formula, symmetry, system, theory, remark, result
cubic Y2O3, Ia-3, "interstitial H next to interstitial O, charge -1, atom: O with 4 Y at 2.18 to 2.31 Å and 1 O at 2.65 Å, 2.7 Å from the defect", HSE06 ΔSCF on r2SCAN geometries, such values missed their lab check, O 1s BE shift vs. pristine crystal -0.48 eV
SiO2/4H-SiC (polar faces), -, O atom (bonded to 1 C at 1.45 Å and 1 Si at 1.69 Å with an angle of 118°; 4.1 Å from the defect's centre; 0.5 Å into the amorphous SiO2 from the interface at the C face (000-1) of 4H-SiC) at an O vacancy (charge +2; 1.7 Å into the amorphous SiO2 from the interface at the C face (000-1) of 4H-SiC) in a stack, r2SCAN ΔSCF on HSE06 geometries, atoms' shifts narrowly missed their lab check; one small model of the interface, O 1s binding energy shift relative to the average inside the defect-free amorphous SiO2 0.35 eV
amorphous indium gallium oxide with an atomic In:Ga ratio of 2:1, -, "O atom (neighbours Ga at 1.89 Å (which has 4 O), Ga at 1.94 Å (4 O), In at 2.39 Å (6 O); 3.24 Å from the defect) at an O vacancy (charge 0; the missing O was bonded to 1 In and 2 Ga; nearest metals In at 1.7 Å, Ga at 1.8 Å, Ga at 2.5 Å, Ga at 3.3 Å and In at 3.4 Å)", r2SCAN ΔSCF, not checked against measurements; a learned potential made the glass; includes a lasting rearrangement of the glass, O 1s core-level binding energy shift relative to the O average in the defect-free film 0.52 eV
monoclinic HfO2, P2_1/c, "Pb at the Hf position (Pb_Hf), charge 0, atom: O with 3 Hf at 2.17 to 2.23 Å and 1 Pb at 2.18 Å, 2.2 Å from the defect", r2SCAN ΔSCF, such values missed their lab check, "O 1s core-level shift relative to the same site in the perfect crystal 0.01 eV; O 1s core-level binding energy shift relative to the average over O sites in the perfect crystal 0.25 eV; initial-state term of ΔEB(O 1s) (defective minus perfect crystal, same site) 0.32 eV; final-state contribution to the O 1s core-level shift relative to the same site in the perfect crystal -0.31 eV"
TiN(001)/amorphous Al2O3/TiN(001) with an excess of 5.2 O atoms nm⁻², -, O atom (bonded to 3 Al at 1.91 to 2.00 Å and 1 Ti at 2.04 Å; 2.0 Å into the amorphous Al2O3 from the electrode's outer plane) in a stack, LAK ΔSCF on r2SCAN geometries, "atoms' shifts narrowly missed their lab check; one small model of the interface; the stack has a lower, rebuilt form; the shift's zero is unsure by a few tenths of an eV", O 1s XPS chemical shift referenced to the average binding energy of amorphous Al2O3 sites 3 to 5.5 Å from the metal 0.02 eV
amorphous In-Ga-Zn oxide (In:Ga:Zn = 2:1:1), -, O atom (of those within 4 Å) whose 1s level changes most at an O vacancy (charge +2), HSE06 ΔSCF on r2SCAN geometries, "not checked against measurements; a learned potential made the glass; without the cell's charged background, about 0.2 eV higher per unit of positive charge; some sites aren't minima in HSE06; some sites include a lasting rearrangement of the glass", "average O 1s binding energy shift of the 5 O atoms coordinated by 1 In, 1 Ga and 1 Zn, with respect to the O average in the defect-free film 0.33 eV"
β-Ga2O3, -, "interstitial O adjacent to interstitial O (O_i–O_i), charge 0, on the O site with 3 Ga at 1.84 to 1.94 Å, atom: O with 1 O at 1.47 Å and 1 Ga at 1.89 Å, part of the defect", r2SCAN ΔSCF, such values missed their lab check, O 1s core-level binding energy shift relative to the average over O sites in the perfect crystal 1.23 eV; initial-state O 1s binding-energy shift with respect to the O site average in the pristine crystal 1.15 eV; screening contribution to the O 1s binding-energy shift vs. the oxygen site average in the pristine crystal 0.08 eV
sinoite (Si2N2O), -, "H in an interstitial position adjacent to P at the Si position (H_i–P_Si), charge -2, atom: O with 1 Si at 1.55 Å, 1.6 Å from the defect", PBEsol ΔSCF on r2SCAN geometries, such values missed their lab check, O 1s BE shift vs. pristine crystal -4.35 eV
bare Rh(111), -, "O atom (in C6H5CoO; bonded to C, and to Rh of the surface) of the adsorbed product of the step CoCp(CO)2 → Co(C5H5)(CO)* + CO*, coverage 1.01 per nm²", PBEsol ΔSCF on r2SCAN+rVV10 geometries, not checked against measurements; the product may have lower forms, "core-level O 1s binding-energy shift (relative to O bonded to C in gaseous CoCp(CO)2, after adding the adsorbate-free surface's work function) -2.94 eV"
all-amorphous Al2O3-on-InGaZnO4 stack, -, O atom (bonded to 2 Ga at 1.92 to 1.93 Å and 2 Zn at 1.97 to 2.01 Å; 3.5 Å into the amorphous InGaZnO4 from the interface) in a stack, HSE06 ΔSCF, atoms' shifts narrowly missed their lab check; one small model of the interface, O 1s BE shift (reference: mean peak position inside the amorphous InGaZnO4 film) 1.42 eV
monoclinic HfO2(001) film on an amorphous SiO2 substrate, -, O atom (bonded to 4 Hf at 2.12 to 2.63 Å; 2.6 Å from the defect's centre; 2.6 Å into the monoclinic HfO2 from the interface) at an O vacancy (charge -1; spin moment 1 μB; 1.5 Å into the monoclinic HfO2 from the interface) in a stack, HSE06 ΔSCF, atoms' shifts narrowly missed their lab check; one small model of the interface; the mean of any spin-split line, shift in the oxygen 1s binding energy from its average in the interior of the monoclinic HfO2 in the structure without the defect -0.08 eV
clean Cu(111) surface, -, "O atom (in O2S; bonded to S, and to Cu of the surface; one of 2 alike) of reacted SO2Cl2 (split into O2S (on Cu) and 2 × Cl (on Cu)), at a coverage of 1.14/nm²", r2SCAN ΔSCF on r2SCAN+rVV10 geometries, not checked against measurements; other products may be lower, "O 1s binding energy shift relative to O bonded to S in gas-phase SO2Cl2 (work function of the adsorbate-free surface added) -3.93 eV; initial-state O 1s chemical shift referenced to S-bonded O in the free SO2Cl2 molecule, after adding the surface's pre-adsorption work function 0.11 eV; O 1s BE shift due to final-state effects, referenced to O bound to S in SO2Cl2 vapor (WF of the adsorbate-free surface added to the BE) -4.04 eV"
non-crystalline InGaZnO4, -, "O atom (of a hydroxyl; neighbours Ga at 2.15 Å (which has 3 O), In at 2.30 Å (5 O), In at 2.40 Å (6 O); H at 0.973 Å; 0.97 Å from the defect) at interstitial H (charge -1; as a hydroxyl; nearest metals In at 2.5 Å, Ga at 2.6 Å, Ga at 2.7 Å, In at 2.8 Å and Ga at 2.9 Å)", LAK ΔSCF on r2SCAN geometries, "a learned potential made the glass; metals trap two of the electrons, and in HSE06 such forms are almost never as stable as charge +1; without the cell's charged background, about 0.2 eV higher per unit of positive charge", O 1s core-level binding energy shift relative to the O average in the defect-free film 1.78 eV
amorphous gallium zinc oxide with an atomic Ga:Zn ratio of 5:1, -, "O atom (neighbours Ga at 1.85 Å (which has 4 O), Ga at 1.92 Å (4 O), Ga at 1.99 Å (4 O); 2.22 Å from the defect) at an O vacancy (charge +2; the missing O was bonded to 4 Ga; nearest metals Ga at 1.9 Å, Ga at 2.1 Å, Ga at 2.2 Å, Ga at 2.4 Å and Ga at 3.6 Å)", r2SCAN ΔSCF, "not checked against measurements; a learned potential made the glass; without the cell's charged background, about 0.2 eV higher per unit of positive charge", O 1s core-level binding energy shift relative to the O average in the defect-free film 0.95 eV
amorphous HfO2 on monolayer MoS2, -, O atom (bonded to 1 H at 1.01 Å and 3 Hf at 2.23 to 2.28 Å; bonded to the added H; 3.7 Å into the amorphous HfO2 from the interface) at interstitial H (charge +1; 3.7 Å into the amorphous HfO2 from the interface) in a stack, PBEsol ΔSCF on HSE06+D3(BJ) geometries, atoms' shifts narrowly missed their lab check; one small model of the interface, "O 1s binding energy shift relative to the average inside the defect-free amorphous HfO2 1.09 eV; O 1s initial-state shift with respect to the average binding energy in the interior of the amorphous HfO2 without the defect 0.65 eV; final-state term in ΔEB(O 1s), taking the interior mean of the defect-free amorphous HfO2 as zero 0.44 eV"
amorphous Al2O3 on bixbyite In2O3(001), -, O atom (bonded to 4 In at 2.15 to 2.22 Å; 4.2 Å from the defect's centre; 2.7 Å into the bixbyite In2O3 from the interface) at an O vacancy with added 2 F (charge 0; 0.8 Å into the amorphous Al2O3 from the interface) in a stack, PBEsol ΔSCF on HSE06 geometries, atoms' shifts narrowly missed their lab check; one small model of the interface; includes a wider rearrangement of the stack, core-level O 1s binding-energy shift (relative to the mean line inside the bixbyite In2O3 without the defect) 0.25 eV; initial-state part of the O 1s shift (relative to the mean line inside the bixbyite In2O3 without the defect) 0.20 eV; final-state (screening) part of the O 1s shift (relative to the mean line inside the bixbyite In2O3 without the defect) 0.05 eV
clean W(110) surface, -, "O atom (bonded to 3 W of the surface) of the adsorbed product of the step MoO2Cl2 → MoOCl2* + O*, at a coverage of 0.88/nm²", r2SCAN ΔSCF on r2SCAN+rVV10 geometries, not checked against measurements; the product may have lower forms, "O 1s binding energy shift relative to O bonded to Mo in gas-phase MoO2Cl2 (work function of the adsorbate-free surface added) -2.99 eV; initial-state O 1s chemical shift referenced to Mo-bonded O in the free MoO2Cl2 molecule, after adding the surface's pre-adsorption work function -0.16 eV; O 1s BE shift due to final-state effects, referenced to O bound to Mo in MoO2Cl2 vapor (WF of the adsorbate-free surface added to the BE) -2.83 eV"
amorphous In-Ga-Zn oxide (In:Ga:Zn = 5:1:3), -, "O atom (of a hydroxyl; neighbours In at 2.24 Å (which has 6 O), In at 2.31 Å (5 O), In at 2.33 Å (6 O); H at 0.982 Å; 0.98 Å from the defect) at interstitial H (charge -1; as a hydroxyl; nearest metals In at 2.4 Å, In at 2.6 Å, In at 2.6 Å, Ga at 2.7 Å and In at 3.0 Å)", LAK ΔSCF on r2SCAN geometries, "a learned potential made the glass; the structure isn't a minimum in HSE06; it may ionize in a larger cell; metals trap two of the electrons, and in HSE06 such forms are almost never as stable as charge +1; without the cell's charged background, about 0.2 eV higher per unit of positive charge", O 1s core-level binding energy shift relative to the O average in the defect-free film 1.20 eV
GaN/SiO2 heterostructure formed on the polar surfaces of GaN, -, O atom (bonded to 2 Si at 1.60 to 1.61 Å with an angle of 152°; 5.2 Å into the amorphous SiO2 from the interface at the N face (000-1) of GaN) in a stack, HSE06 ΔSCF, atoms' shifts narrowly missed their lab check; one small model of the interface, O 1s BE shift (reference: mean peak position inside the amorphous SiO2 film) -0.12 eV
alpha-quartz SiO2, P3221, "Au on Si's site, charge -3, atom: O with 1 Si at 1.60 Å and 1 Au at 2.04 Å, 2.0 Å from the defect", r2SCAN ΔSCF, such values missed their lab check, O 1s BE shift vs. pristine crystal -5.03 eV; initial-state O 1s binding-energy shift with respect to the pristine crystal -3.99 eV; final-state relaxation contribution to the O 1s BE shift from the perfect-lattice value -1.04 eV
SiO2 layer on the (111) surface of silicon, -, "O atom (bonded to 2 Si at 1.60 to 1.66 Å with an angle of 150°; 3.7 Å from the defect's centre; 0.9 Å into the amorphous SiO2 from the interface) at a Si dangling bond (backed by three Si, a centre of the Pb family) (charge -1; 0.3 Å into the Si from the interface) in a stack", HSE06 ΔSCF, atoms' shifts narrowly missed their lab check; one small model of the interface, change in the same atom's O 1s binding energy on introducing the defect -0.44 eV
"Si(111), with one H on each top Si atom", -, "O atom (in OH; bonded to H, and to Si of the surface; one of 2 alike) of reacted H2O2 (split into 2 × OH (on Si)), coverage 0.87 per nm²", PBEsol ΔSCF on r2SCAN+rVV10 geometries, not checked against measurements; other products may be lower, O 1s XPS chemical shift vs. O bonded to both H and O in the free H2O2 molecule -4.31 eV
hydroxylated hexagonal La2O3(0001) (10.0 OH/nm²), -, "surface O atom (bonded to 3 La, and to Mo of the adsorbate; 0.7 Å below the adsorbate-free surface's top heavy atom) beside the adsorbed product of the step O-H* + MoO2Cl2 → O-MoO2Cl* + HCl, at a coverage of 0.83/nm²", r2SCAN ΔSCF on r2SCAN+rVV10 geometries, "its lab check passed, but had no case like this; one of several forms of this termination; the surface is metastable, as it has a lower form; the substrate's O line converged slowly; the product may have lower forms; a little less sure, as it converged slowly", O 1s chemical shift referenced to the substrate's own O 1s line 1.99 eV; final-state contribution to the O 1s core-level shift relative to the substrate peak 0.17 eV
clean Co(0001) surface, -, "O atom (bonded to H and C) of intact adsorbed acetic acid, at a coverage of 1.19/nm²", RPBE ΔSCF on r2SCAN+rVV10 geometries, not checked against measurements, "ΔBE(O 1s) vs. O bonded to H and C in AcOH(g), bare-surface work function added -1.64 eV"
amorphous indium gallium oxide with an atomic In:Ga ratio of 1:1, -, "O atom (of a hydroxyl; neighbours In at 2.24 Å (which has 6 O), In at 2.28 Å (5 O), In at 2.29 Å (6 O); H at 0.976 Å; 0.98 Å from the defect) at interstitial H (charge -1; as a hydroxyl; nearest metals In at 2.6 Å, In at 2.7 Å, Ga at 2.8 Å, In at 2.8 Å and In at 3.0 Å)", LAK ΔSCF on r2SCAN geometries, "a learned potential made the glass; the structure isn't a minimum in HSE06; metals trap two of the electrons, and in HSE06 such forms are almost never as stable as charge +1; includes a lasting rearrangement of the glass; without the cell's charged background, about 0.2 eV higher per unit of positive charge", O 1s core-level binding energy shift relative to the O average in the defect-free film 1.69 eV
TiN(001)/m-HfO2(010)/TiN(001) stack, -, added O atom (bonded to 5 Ti at 2.12 to 2.22 Å; in the electrode's outer plane) at O on N's site (in the electrode's outer plane) in a stack, r2SCAN ΔSCF, "atoms' shifts narrowly missed their lab check; one small model of the interface; the stack has a lower, rebuilt form; the shift's zero is unsure by a few tenths of an eV", O 1s binding energy shift referenced to the average in defect-free monoclinic HfO2(010) at 3–5.5 Å from the metal -0.48 eV
Ir(111) slab with a p(2×2) array of O adatoms in threefold fcc positions (¼ monolayer), -, "O atom (in C5MoO5; bonded to C; O-C 1.13 Å) of reacted Mo(CO)6 (split into C5MoO5 (on Ir and O) and CO (on Ir)), at a coverage of 0.98/nm²", r2SCAN ΔSCF on r2SCAN+rVV10 geometries, "not checked against measurements; other products may be lower; a charge-transfer final state, so the main line may lie higher", "chemical shift ΔEb of the O 1s photoelectron line against C-bonded O in Mo hexacarbonyl vapour, on adding the substrate's work function before adsorption -1.36 eV; final-state (screening) part of the O 1s shift (relative to O bonded to C in gaseous hexacarbonylmolybdenum, after adding the adsorbate-free surface's work function) -2.39 eV"
Al2O3/SiO2 on a (001)-oriented silicon substrate, -, O atom (bonded to 2 Si at 1.59 to 1.61 Å with an angle of 148°; 1.6 Å into the amorphous SiO2 from the Si/SiO2 interface at the channel's lower face) in a stack, HSE06 ΔSCF, atoms' shifts narrowly missed their lab check; one small model of the interface, O 1s XPS chemical shift referenced to the mean line in the interior of the amorphous SiO2 above the channel -0.54 eV
all-amorphous HfO2-on-InGaZnO4 stack, -, O atom (bonded to 1 Ga at 1.83 Å and 2 In at 2.02 to 2.21 Å; 2.8 Å from the defect's centre; 5.1 Å into the amorphous InGaZnO4 from the interface) at an O vacancy (charge +2; 5.2 Å into the amorphous InGaZnO4 from the interface) in a stack, HSE06 ΔSCF, atoms' shifts narrowly missed their lab check; one small model of the interface; includes a wider rearrangement of the stack; atoms move off their sites, change in the same atom's O 1s binding energy on introducing the defect 0.94 eV
amorphous indium zinc oxide with an atomic In:Zn ratio of 2:1, -, "O atom (neighbours In at 2.05 Å (which has 4 O), In at 2.07 Å (4 O), In at 2.14 Å (6 O); 2.45 Å from the defect) at an O vacancy holding one H (charge +1; as H on metal; the missing O was bonded to 2 In and 2 Zn; nearest metals In at 2.1 Å, Zn at 2.2 Å, Zn at 2.6 Å, In at 2.6 Å and Zn at 3.3 Å)", r2SCAN ΔSCF, "not checked against measurements; a learned potential made the glass; without the cell's charged background, about 0.2 eV higher per unit of positive charge", O 1s core-level binding energy shift relative to the O average in the defect-free film 0.31 eV
amorphous oxide with a metal composition of In:Ga:Zn = 3:1:1, -, "O atom (neighbours Ga at 1.86 Å (which has 4 O), Ga at 2.06 Å (4 O), In at 2.18 Å (6 O), In at 2.33 Å (6 O); 2.35 Å from the defect) at an O vacancy (charge 0; the missing O was bonded to 1 In and 2 Ga; nearest metals Ga at 1.6 Å, In at 1.7 Å, Ga at 2.4 Å, Zn at 2.6 Å and In at 3.4 Å)", HSE06 ΔSCF on r2SCAN geometries, not checked against measurements; a learned potential made the glass, O 1s core-level binding energy shift relative to the O average in the defect-free film 0.53 eV
SiO2 on the (001) surface of relaxed Si0.75Ge0.25, -, O atom (bonded to 2 Si at 1.60 Å with an angle of 144°; 6.0 Å into the amorphous SiO2 from the interface) in a stack, HSE06 ΔSCF, atoms' shifts narrowly missed their lab check; one small model of the interface; the alloy is an ordered stand-in, O 1s BE shift (reference: mean peak position inside the amorphous SiO2 film) -0.06 eV